{"formula": "hexagonal Al2Ni4TiHf", "sg": "P-6m2, No. 187", "xc": "DFT-r2SCAN", "ΔH_f [eV per atom]": -0.61}
{"formula": "trigonal Ba3P2S8", "sg": "P-3m1, No. 164", "xc": "GW (G0W0 from r2SCAN)", "calculated band-gap energy [eV]": 3.73}